Calculated properties

Task: estimate the r²SCAN+rVV10 result for Sn$_2$NiF$_6$ (space group P$\bar{3}$, no. 147) (spins alternating (10-11) planes).
Answer: density 5.478 g/cm³ and mean distance to the nearest neighbour 2.079 Å

Q: What does PET-MAD-S 1.6+D3(BJ) (machine-learned potential) give for TiSn$_3$SSe$_7$ (space group P3m1, no. 156)?
A: The shear modulus (Hill average) is 20.16 GPa, the Young's modulus (Hill average) is 51.24 GPa, the elastic constant C11 is 112.8 GPa, the elastic constant C12 is 35.87 GPa, the elastic constant C13 is 13.45 GPa and the elastic constant C33 is 38.47 GPa.

Q: What does r²SCAN-L give for Zr$_3$Au$_2$In (space group P4/mmm, no. 123) (+2% uniaxial strain along [001], other dimensions held)?
A: The density of states within about 0.2 eV of the Fermi level is 0.934 states/eV per atom and the uniaxial stress, positive in tension is 3.111 GPa.

Task: estimate the PBEsol result for TaVNi8 (space group Pmmm).
Answer: density of states within about 0.2 eV of the Fermi level 1.449 states/eV per atom